{"compound": "monoclinic Ca₂N₂Br", "space_group": "C2/c, no. 15", "system": "(010) biaxial strain, ε = +0.5%", "method": "r2SCAN", "remark": "doubtful: the average over energy may be far from the value at the Fermi level itself, and can even change the other way", "near-Fermi-level density of states (DOS, window half-width ≈ 0.2 eV) [states/eV per atom]": 0.355}
{"compound": "orthorhombic Au-Ga-Sn compound Au₂GaSn₂", "space_group": "Cmc2₁, no. 36", "system": "uniaxial [010] strain of -1.2%", "method": "HSE06", "cell volume per atom [Å³/atom]": 24}